Relaxed structures from a DFT study of Si on B's site next to a vacancy of B in BN (F-43m)

They can include metastable forms, forms that only their symmetry keeps from distorting, and reference structures, such as a clean host or a free molecule. Many lattices were held, and may come from another functional. Learned potentials proposed many of the starting structures, and made any amorphous part.

A supercell with the defect (46 B, 48 N and 1 Si atoms, net moment 2 μB), relaxed in r2SCAN:
95
Lattice="7.2196 -3.6098 3.6098 7.2196 -1.8049 -5.4147 0 9.0245 -1.8049" pbc="T T T"
N 6.322 6.315 -6.309
B 7.224 1.798 -5.41
B 9.004 3.575 -5.418
B 7.221 5.415 -5.419
B 5.419 7.215 -5.41
N 8.131 -0.888 -4.494
N 6.331 0.913 -4.484
N 9.927 0.898 -4.504
N 8.119 2.694 -4.51
N 6.326 4.507 -4.517
N 4.514 6.313 -4.511
N 11.667 2.629 -4.411
N 9.877 4.441 -4.449
B 9.008 -1.779 -3.611
B 7.225 0.006 -3.6
B 10.833 0.002 -3.605
B 5.417 1.806 -3.604
B 9.025 1.795 -3.599
B 12.633 1.814 -3.607
B 7.217 3.604 -3.611
B 10.842 3.565 -3.569
B 5.42 5.409 -3.62
B 9.005 5.414 -3.587
B 3.604 7.223 -3.619
N 8.133 -2.709 -2.712
N 6.323 -0.901 -2.708
N 9.934 -0.905 -2.701
N 13.553 -0.894 -2.708
N 4.513 0.91 -2.71
N 8.126 0.899 -2.697
N 11.734 0.886 -2.689
N 6.32 2.699 -2.714
N 9.916 2.689 -2.674
N 4.514 4.494 -2.736
N 8.122 4.508 -2.707
N 2.688 6.317 -2.736
N 6.338 6.316 -2.737
N 11.804 -2.652 -2.646
B 14.42 -5.403 -1.811
B 12.685 -3.627 -1.772
B 7.225 -1.805 -1.813
B 10.835 -1.783 -1.778
B 5.413 0.007 -1.813
B 9.025 -0.001 -1.798
B 12.639 -0.001 -1.801
B 3.607 1.816 -1.809
B 7.217 1.803 -1.803
B 10.827 1.792 -1.791
B 1.806 3.611 -1.804
B 5.404 3.613 -1.812
B 9.018 3.606 -1.795
B 3.633 5.404 -1.846
B 7.21 5.427 -1.806
B 1.777 7.222 -1.844
N 4.554 6.272 -1.079
N 6.4 4.425 -1.005
N 11.735 -4.516 -0.889
N 9.929 -2.709 -0.9
N 4.514 -0.885 -0.931
N 8.124 -0.904 -0.902
N 11.735 -0.9 -0.895
N 2.705 0.917 -0.915
N 6.318 0.904 -0.903
N 9.925 0.894 -0.898
N 0.91 2.714 -0.899
N 4.516 2.715 -0.903
N 8.116 2.701 -0.904
N 2.716 4.514 -0.905
N 9.922 4.516 -0.906
N 0.908 6.318 -0.906
B 10.83 -3.61 0.005
B 5.427 -1.829 -0.04
B 9.017 -1.803 0.006
B 3.612 0.029 -0.038
B 7.217 -0.004 0.002
B 10.829 -0.003 -0.003
B 1.802 1.812 0.001
B 5.417 1.815 -0.003
B 9.017 1.803 -0.004
B 3.631 3.63 0.005
B 7.202 3.619 0.007
Si 3.678 7.155 -0.032
N 2.656 -0.846 0.846
N 8.115 -2.708 0.902
N 6.316 -0.909 0.9
N 9.926 -0.901 0.901
N 4.517 0.906 0.9
N 8.122 0.901 0.902
N 6.316 2.712 0.904
N 8.106 4.518 0.89
B 9.013 -3.605 1.798
B 7.194 -1.828 1.815
B 5.451 0.024 1.8
B 7.223 1.81 1.801
N 6.386 -2.649 2.8

A supercell with the defect (46 B, 48 N and 1 Si atoms, net moment 2 μB), relaxed in HSE06:
95
Lattice="7.2196 -3.6098 3.6098 7.2196 -1.8049 -5.4147 0 9.0245 -1.8049" pbc="T T T"
N 6.323 6.315 -6.308
B 7.223 1.798 -5.41
B 9.004 3.575 -5.418
B 7.222 5.416 -5.418
B 5.419 7.216 -5.409
N 8.13 -0.888 -4.495
N 6.33 0.913 -4.485
N 9.928 0.899 -4.505
N 8.118 2.694 -4.509
N 6.326 4.508 -4.516
N 4.515 6.313 -4.511
N 11.664 2.626 -4.407
N 9.876 4.44 -4.447
B 9.008 -1.777 -3.611
B 7.225 0.007 -3.6
B 10.833 0.002 -3.606
B 5.417 1.806 -3.605
B 9.025 1.796 -3.599
B 12.639 1.809 -3.601
B 7.218 3.605 -3.611
B 10.838 3.57 -3.564
B 5.42 5.41 -3.619
B 9.006 5.415 -3.587
B 3.605 7.223 -3.619
N 8.133 -2.708 -2.712
N 6.323 -0.9 -2.708
N 9.935 -0.904 -2.702
N 13.554 -0.893 -2.708
N 4.513 0.911 -2.711
N 8.127 0.9 -2.697
N 11.735 0.888 -2.69
N 6.32 2.7 -2.713
N 9.917 2.689 -2.675
N 4.514 4.494 -2.736
N 8.122 4.509 -2.706
N 2.688 6.316 -2.737
N 6.338 6.317 -2.737
N 11.806 -2.65 -2.644
B 14.423 -5.401 -1.809
B 12.686 -3.626 -1.771
B 7.226 -1.804 -1.813
B 10.835 -1.782 -1.778
B 5.413 0.008 -1.814
B 9.025 0 -1.798
B 12.64 -0.002 -1.801
B 3.607 1.816 -1.81
B 7.218 1.803 -1.803
B 10.828 1.792 -1.79
B 1.806 3.611 -1.804
B 5.402 3.61 -1.816
B 9.019 3.606 -1.794
B 3.629 5.406 -1.849
B 7.214 5.43 -1.809
B 1.778 7.223 -1.843
N 4.549 6.275 -1.083
N 6.406 4.42 -1.006
N 11.735 -4.515 -0.888
N 9.929 -2.708 -0.901
N 4.514 -0.884 -0.931
N 8.124 -0.904 -0.903
N 11.736 -0.899 -0.894
N 2.705 0.918 -0.916
N 6.318 0.904 -0.903
N 9.926 0.894 -0.899
N 0.909 2.714 -0.9
N 4.516 2.715 -0.903
N 8.117 2.7 -0.903
N 2.715 4.514 -0.906
N 9.922 4.516 -0.906
N 0.909 6.318 -0.905
B 10.831 -3.609 0.005
B 5.426 -1.826 -0.042
B 9.017 -1.802 0.006
B 3.612 0.029 -0.038
B 7.216 -0.004 0.002
B 10.83 -0.003 -0.003
B 1.801 1.812 0.001
B 5.417 1.814 -0.003
B 9.017 1.802 -0.005
B 3.625 3.626 0.001
B 7.209 3.614 0.007
Si 3.677 7.158 -0.035
N 2.653 -0.842 0.844
N 8.115 -2.707 0.902
N 6.315 -0.908 0.899
N 9.926 -0.901 0.9
N 4.517 0.907 0.9
N 8.122 0.901 0.902
N 6.317 2.712 0.904
N 8.107 4.518 0.89
B 9.014 -3.605 1.798
B 7.195 -1.828 1.817
B 5.451 0.024 1.801
B 7.224 1.809 1.802
N 6.382 -2.654 2.797

A supercell with the defect (46 B, 48 N and 1 Si atoms, net moment 2 μB), relaxed in PBEsol:
95
Lattice="7.2196 -3.6098 3.6098 7.2196 -1.8049 -5.4147 0 9.0245 -1.8049" pbc="T T T"
N 6.322 6.315 -6.309
B 7.223 1.798 -5.41
B 9.004 3.574 -5.419
B 7.221 5.415 -5.419
B 5.419 7.215 -5.41
N 8.131 -0.889 -4.495
N 6.332 0.914 -4.482
N 9.927 0.897 -4.505
N 8.119 2.692 -4.51
N 6.327 4.507 -4.517
N 4.514 6.313 -4.512
N 11.668 2.634 -4.412
N 9.873 4.435 -4.443
B 9.01 -1.782 -3.61
B 7.226 0.006 -3.599
B 10.834 0.002 -3.605
B 5.417 1.806 -3.603
B 9.026 1.795 -3.599
B 12.63 1.815 -3.608
B 7.218 3.604 -3.61
B 10.842 3.561 -3.567
B 5.421 5.408 -3.622
B 9.006 5.413 -3.586
B 3.605 7.222 -3.62
N 8.135 -2.71 -2.713
N 6.324 -0.901 -2.708
N 9.935 -0.906 -2.702
N 13.555 -0.893 -2.708
N 4.513 0.909 -2.709
N 8.127 0.899 -2.696
N 11.734 0.885 -2.688
N 6.321 2.698 -2.716
N 9.914 2.687 -2.671
N 4.514 4.491 -2.74
N 8.122 4.507 -2.707
N 2.69 6.316 -2.736
N 6.342 6.316 -2.742
N 11.81 -2.648 -2.64
B 3.63 5.395 -1.852
B 14.42 -5.404 -1.81
B 12.684 -3.626 -1.768
B 7.228 -1.805 -1.816
B 10.834 -1.784 -1.777
B 5.416 0.007 -1.814
B 9.025 -0.002 -1.798
B 12.64 -0.002 -1.801
B 3.609 1.816 -1.807
B 7.217 1.804 -1.803
B 10.827 1.791 -1.791
B 1.807 3.61 -1.805
B 5.409 3.616 -1.81
B 9.016 3.606 -1.793
B 7.205 5.421 -1.804
B 1.777 7.222 -1.844
N 4.568 6.258 -1.088
N 6.385 4.436 -1.003
N 11.734 -4.515 -0.887
N 9.93 -2.71 -0.9
N 4.515 -0.888 -0.929
N 8.125 -0.905 -0.903
N 11.736 -0.901 -0.894
N 2.706 0.916 -0.915
N 6.318 0.903 -0.903
N 9.924 0.893 -0.898
N 0.91 2.713 -0.9
N 4.516 2.714 -0.902
N 8.113 2.704 -0.903
N 2.717 4.513 -0.906
N 9.922 4.515 -0.904
N 0.909 6.318 -0.906
B 10.83 -3.611 0.006
B 5.437 -1.826 -0.047
B 9.017 -1.805 0.007
B 3.614 0.027 -0.036
B 7.218 -0.004 0
B 10.829 -0.006 -0.004
B 1.803 1.811 0.001
B 5.417 1.815 -0.003
B 9.015 1.802 -0.004
B 3.634 3.631 0.008
B 7.192 3.628 0.002
Si 3.684 7.148 -0.028
N 2.658 -0.847 0.842
N 8.114 -2.709 0.902
N 6.316 -0.909 0.898
N 9.926 -0.902 0.901
N 4.517 0.905 0.9
N 8.121 0.901 0.902
N 6.314 2.713 0.904
N 8.105 4.519 0.889
B 9.013 -3.605 1.799
B 7.195 -1.829 1.815
B 5.451 0.025 1.8
B 7.222 1.812 1.799
N 6.384 -2.644 2.802

A supercell with the defect (46 B, 48 N and 1 Si atoms, net moment 2 μB), relaxed in RPBE:
95
Lattice="7.2196 -3.6098 3.6098 7.2196 -1.8049 -5.4147 0 9.0245 -1.8049" pbc="T T T"
N 6.322 6.315 -6.309
B 7.223 1.798 -5.41
B 9.004 3.575 -5.419
B 7.221 5.415 -5.419
B 5.419 7.215 -5.41
N 8.131 -0.889 -4.496
N 6.331 0.913 -4.484
N 9.927 0.897 -4.505
N 8.119 2.692 -4.51
N 6.327 4.507 -4.517
N 4.514 6.313 -4.512
N 11.672 2.637 -4.416
N 9.874 4.436 -4.444
B 9.01 -1.781 -3.61
B 7.226 0.006 -3.6
B 10.833 0.002 -3.606
B 5.416 1.806 -3.603
B 9.026 1.795 -3.6
B 12.631 1.815 -3.608
B 7.218 3.604 -3.61
B 10.843 3.562 -3.569
B 5.421 5.408 -3.621
B 9.005 5.414 -3.587
B 3.605 7.222 -3.62
N 8.134 -2.71 -2.713
N 6.324 -0.901 -2.708
N 9.935 -0.906 -2.702
N 13.554 -0.893 -2.708
N 4.513 0.909 -2.709
N 8.127 0.899 -2.697
N 11.734 0.886 -2.689
N 6.321 2.698 -2.715
N 9.915 2.688 -2.673
N 4.514 4.492 -2.739
N 8.122 4.507 -2.707
N 2.691 6.316 -2.735
N 6.341 6.316 -2.741
N 11.808 -2.649 -2.641
B 14.42 -5.404 -1.811
B 12.683 -3.627 -1.77
B 7.228 -1.805 -1.815
B 10.834 -1.784 -1.778
B 5.416 0.007 -1.813
B 9.025 -0.001 -1.798
B 12.64 -0.002 -1.801
B 3.609 1.816 -1.808
B 7.217 1.804 -1.803
B 10.827 1.791 -1.792
B 1.806 3.61 -1.805
B 5.407 3.616 -1.81
B 9.016 3.606 -1.794
B 3.631 5.397 -1.849
B 7.206 5.423 -1.804
B 1.777 7.221 -1.843
N 4.57 6.257 -1.08
N 6.386 4.437 -1
N 11.735 -4.515 -0.888
N 9.929 -2.709 -0.9
N 4.515 -0.888 -0.929
N 8.125 -0.905 -0.903
N 11.736 -0.9 -0.894
N 2.706 0.917 -0.915
N 6.318 0.903 -0.903
N 9.924 0.894 -0.898
N 0.909 2.713 -0.9
N 4.516 2.714 -0.902
N 8.114 2.704 -0.903
N 2.716 4.514 -0.906
N 9.922 4.515 -0.905
N 0.909 6.318 -0.906
B 10.83 -3.611 0.006
B 5.434 -1.827 -0.044
B 9.017 -1.805 0.007
B 3.614 0.027 -0.036
B 7.217 -0.004 0
B 10.829 -0.005 -0.004
B 1.803 1.811 0.001
B 5.417 1.815 -0.003
B 9.015 1.802 -0.004
B 3.634 3.631 0.007
B 7.194 3.626 0.003
Si 3.683 7.149 -0.029
N 2.657 -0.847 0.843
N 8.114 -2.709 0.902
N 6.316 -0.91 0.898
N 9.926 -0.902 0.901
N 4.517 0.905 0.9
N 8.121 0.901 0.902
N 6.314 2.713 0.904
N 8.105 4.518 0.889
B 9.013 -3.605 1.799
B 7.195 -1.829 1.814
B 5.45 0.024 1.8
B 7.222 1.811 1.8
N 6.381 -2.649 2.797
